Calculations on a RaPo3(100) slab (space group P4/mbm) (12.3 Å thick film) with hybrid DFT (HSE06) yield a surface energy per unit area of 0.22 J m-2. Calculations on an ordered PbS0.5Se0.5(100) slab (space group Pmn21) (6.4 Å thick film) with DFT-PBEsol yield a surface energy per unit area of 0.51 J m-2. Calculations on an Ag3ZnAl6(10-10) slab (space group P-3m1) (7.6 Å thick film) with hybrid DFT (HSE06) (remark: doubtful: it includes the strain energy of another functional's geometry) yield a surface energy per unit area of 0.78 J m-2. Calculations on a ZrMn2B2(100) slab (space group I4/mmm) (11.8 Å thick film) with DFT (r2SCAN) yield a surface energy per unit area of 2.42 J m-2. Calculations on a ZnSiO3(11-20) slab (space group R3m) (11.0 Å thick film) with DFT-PBEsol yield a surface energy per unit area of 0.00 J m-2. Calculations on an YNiCu(100) slab (space group Pmma) (10.0 Å thick film) with MACE-MPA-0 (machine-learned potential) yield a surface energy per unit area of 1.24 J m-2. Calculations on the (001) surface of Sr2CuP2O8 (space group C2/m) (6.3 Å film) with PBEsol+SOC (remark: not the ground state; doubtful: it includes the strain energy of another functional's geometry) yield a surface energy per unit area of 0.37 J m-2. Calculations on the (001) surface of Ti3SiC (space group Pnma) (11.8 Å film) with DFT-PBEsol yield a surface energy per unit area of 2.57 J m-2.